Computed values

According to r2SCAN, Ga substituting for Ni in Ti2Ni [Fd-3m] (1 in 8) has a density of states within about 0.4 eV of the Fermi level of 1.187 states/eV per atom.